compound & symmetry & functional & mass per unit volume [g/cm³] & E$_{hull}$ (compound itself excluded from the hull) [meV/atom] & E$_{coh}$ [eV per atom] & N(E$_F$) [per eV per atom] \\
\hline
Pb$_3$CdRu$_4$O$_{14}$ & #53 & DFT-r2SCAN & 8.32 & 8 & 4.60 & 0.31 \\